v2-sregTM gives a (10-10) surface slab of RhIn2 (about 13 Å thick) a density of states within about 0.2 eV of the Fermi energy of 0.475 states/eV per atom.